Calculated properties

r²SCAN molecular dynamics predicts that a recoiling C atom in SiC (P63mc) (4H polytype, on one of the polytype's inequivalent sites, bonded to 4 Si, 192-atom cell at 0 K, kicked about 3° off [000-1], 3° from pointing at a bonded neighbour, on a line that passes 0.1 Å from the Si atom 1.9 Å ahead, one trajectory after a recoil of 97.2 eV) has a time of maximum potential energy of 66.1 fs, a displacement of the primary knock-on atom from its lattice site at maximum potential energy of 3.66 Å, a C–C distance of closest approach in the simulation cell of 1.12 Å, a minimum C–Si pair separation r_min attained in the simulation box of 0.82 Å and a Si–Si distance of closest approach in the simulation cell of 1.70 Å. r²SCAN molecular dynamics predicts that the Al PKA in AlAs (aluminum arsenide) (F-43m, #216) (17.2 eV transferred to an atom coordinated to 4 As, single event, 144 atoms per cell, 0 K, initial momentum along [1 1 0.17], 28° off the direction to a bonded atom, Al lying 4.0 Å downrange at a lateral offset of 0.5 Å) has a time of maximum potential energy of 127.1 fs, a displacement of the primary knock-on atom from its lattice site at maximum potential energy of 4.76 Å, an Al–Al distance of closest approach in the simulation cell of 2.34 Å, a minimum Al–As pair separation r_min attained in the simulation box of 1.69 Å and an As–As distance of closest approach in the simulation cell of 2.78 Å.